First-principles data

| Formula | Symmetry | Theory | Remark | Result |
|---|---|---|---|---|
| Au₃LuAs₂ | C2/m | WC | doubtful: it includes the strain energy of another functional's geometry | formation energy -0.27 eV per atom |
| WLuN₃ | C2/m | MACE-MPA-0 (machine-learned potential) | doubtful: it relaxed to a cell whose proportions differ from the given one's by over 8% | volume 14.2 Å³ per atom |